First-principles data

## BaSeF (space group C2/m), (111) surface
r²SCAN+rVV10 results
surface energy: 0.5 J/m²

## gamma-copper(I) iodide (space group F-43m)
r2SCAN results
net magnetic moment: 0.0 μB per atom